First-principles data

Task: estimate the HSE06+D3(BJ) result for YPSe4 (space group P-1) (remark: doubtful: it includes the strain energy of another functional's geometry).
Answer: ΔE_f -1.0 eV per atom

Task: estimate the PET-OMat-S (machine-learned potential) result for SrFeN2 (space group Cmce).
Answer: ΔE_f -0.6 eV per atom

Task: estimate the r2SCAN+D3(BJ)-ATM result for Sc2Ru3In (space group Cmmm).
Answer: ΔE_f -0.4 eV per atom

Task: estimate the TPSS result for Na6AsPS8 (space group Pm) (remark: doubtful: it includes the strain energy of another functional's geometry).
Answer: ΔE_f -0.8 eV per atom

Task: estimate the PBEsol result for Ca5Ag (space group C2/m).
Answer: ΔE_f -0.1 eV per atom

Task: estimate the HSE06 result for ScNiSn (space group P-62m) (remark: doubtful: it includes the strain energy of another functional's geometry).
Answer: ΔE_f -0.7 eV per atom

Task: estimate the mBEEF result for arsenopyrite-type FeAsSe (remark: doubtful: it includes the strain energy of another functional's geometry).
Answer: ΔE_f -0.3 eV per atom

Q: What does r²SCAN give for Ga4Al3In3P4Sb6 (space group Cm)?
A: The ΔE_f is -0.3 eV per atom.

Q: What does mBEEF give for NbRuSi (space group P-62m) (remark: doubtful: it includes the strain energy of another functional's geometry)?
A: The ΔE_f is -0.7 eV per atom.

Q: What does r²SCAN give for Nb3Co4Ge4 (space group Immm)?
A: The ΔE_f is -0.3 eV per atom.

Task: estimate the PBEsol result for MoRh2Zn (space group P4/mmm).
Answer: ΔE_f -0.3 eV per atom

Q: What does HSE06 give for Ge2SnTe4 (space group C2/m) (remark: doubtful: it includes the strain energy of another functional's geometry)?
A: The ΔE_f is -0.1 eV per atom.

Task: estimate the r²SCAN result for K2TlAgH4 (space group Imm2).
Answer: ΔE_f -0.1 eV per atom

Q: What does optB88-vdW give for VW2Si6 (space group C222) (remark: doubtful: it includes the strain energy of another functional's geometry)?
A: The ΔE_f is -0.1 eV per atom.

Q: What does LDA give for Sc2CuNi5Ge (space group Cm) (remark: doubtful: it includes the strain energy of another functional's geometry)?
A: The ΔE_f is -0.4 eV per atom.

Task: estimate the GAM result for Pd7Cu4Ga (space group P-3m1) (remark: doubtful: it includes the strain energy of another functional's geometry).
Answer: ΔE_f -0.2 eV per atom